clean Si(001)-(2×1), reaction AsH3(g) → AsH2* + H* (dissociative adsorption; AsH2 goes to the Si atom and H to the Ge atom) at the two atoms of one dimer (bare Si and bare Ge), 2.36 nm² cell
functional: r2SCAN+rVV10
d(As-Si) of the new bond, product: 2.38 Å
d(H-Ge) of the new bond, product: 1.53 Å